Calculated properties

| crystal | space group | system | theory | result | experimental value |
|---|---|---|---|---|---|
| FeMn2MoZr2 | Cmcm, no. 63 | double counting: fixed, bands: r2scan, kelvin: 600 | r²SCAN+DMFT at 600 K with a fixed double counting, paramagnetic | paramagnet's gap by DMFT 0.0 eV; paramagnet's largest lasting local moment along one axis by DMFT 1.24 μB; largest instantaneous local moment along one axis by DMFT 2.40 μB | - |
| Nb5Si3 | I4/mcm, no. 140 | - | PBEsol+DMFT at 600 K with a fixed double counting, paramagnetic | paramagnet's gap by DMFT 0.0 eV; mass enhancement by DMFT 1.09; electronic heat capacity coefficient γ by DMFT, per formula unit 8.2 mJ/(mol K²); largest instantaneous local moment along one axis by DMFT 1.72 μB; paramagnet's largest lasting local moment along one axis by DMFT 0.06 μB | band gap 0 eV (metallic, no gap) |
| Fe2MnV3 | P4/mmm, no. 123 | double counting: fixed, bands: pbesol, kelvin: 600 | PBEsol+DMFT at 600 K with a fixed double counting, paramagnetic | paramagnet's gap by DMFT 0.0 eV; mass enhancement by DMFT 2.06; electronic heat capacity coefficient γ by DMFT, per formula unit 60.8 mJ/(mol K²); paramagnet's largest lasting local moment along one axis by DMFT 0.94 μB; largest instantaneous local moment along one axis by DMFT 2.01 μB | - |
| LaCo2Cu3 | P6/mmm | double counting: fixed, bands: pbesol, kelvin: 600 | PBEsol+DMFT at 600 K with a fixed double counting, paramagnetic | paramagnet's gap by DMFT 0.0 eV; mass enhancement by DMFT 2.28; electronic heat capacity coefficient γ by DMFT, per formula unit 66.5 mJ/(mol K²); paramagnet's largest lasting local moment along one axis by DMFT 0.79 μB; largest instantaneous local moment along one axis by DMFT 1.56 μB | - |
| Pd5Ni3Te | Amm2, no. 38 | u: 7.0, double counting: fixed, bands: r2scan, kelvin: 600 | r²SCAN+DMFT at 600 K with U = 7 eV and a fixed double counting, paramagnetic | paramagnet's gap by DMFT 0.0 eV; paramagnet's largest lasting local moment along one axis by DMFT 0.58 μB; largest instantaneous local moment along one axis by DMFT 1.04 μB | - |
| Ru4Cr | R-3m, no. 166 | double counting: fixed, bands: pbesol, kelvin: 600 | PBEsol+DMFT at 600 K with a fixed double counting, paramagnetic | paramagnet's gap by DMFT 0.0 eV; mass enhancement by DMFT 1.35; electronic heat capacity coefficient γ by DMFT, per formula unit 15.8 mJ/(mol K²); lasting local moment by DMFT 0.72 μB; instantaneous local moment by DMFT 2.29 μB | - |
| PdMn2Nb3 | I41/amd, no. 141 | double counting: fixed, bands: r2scan, kelvin: 600 | r²SCAN+DMFT at 600 K with a fixed double counting, paramagnetic | paramagnet's gap by DMFT 0.0 eV; largest instantaneous local moment along one axis by DMFT 2.59 μB | - |
| MnMo2B2 | P4/mbm, no. 127 | double counting: fixed, bands: r2scan, kelvin: 600 | r²SCAN+DMFT at 600 K with a fixed double counting, paramagnetic | paramagnet's gap by DMFT 0.0 eV; lasting local moment by DMFT 1.79 μB; instantaneous local moment by DMFT 2.48 μB | - |